## amorphous In-Ga-Zn oxide (In:Ga:Zn = 3:1:1), O atom (neighbours Zn at 1.95 Å (which has 4 O), Zn at 1.96 Å (4 O), Zn at 2.05 Å (4 O), In at 2.23 Å (6 O); 2.9 Å from the defect) at an O vacancy (charge +2; the missing O was bonded to 2 In and 2 Zn; nearest metals In at 2.0 Å, Zn at 2.3 Å, Zn at 2.3 Å, In at 3.0 Å and Zn at 3.4 Å)
r2SCAN with half a core hole results
remark: such values missed their lab check; a learned potential made the glass; includes a lasting rearrangement of the glass
defect-induced shift of the same atom's O K-edge onset: 0.32 eV
O K-edge absorption centroid shift relative to the same atom without the defect: 0.12 eV

## gas-phase dissociative ionization e⁻ + Sn(OH)(Me-amd) → Sn(OH)⁺ + Me-amd + 2 e⁻, Me-amd: N,N'-dimethylacetamidinato
PBE0-D3(BJ)//ωB97X-D3(BJ) results
remark: not checked against measurements
thermochemical threshold at 0 K: 10.15 eV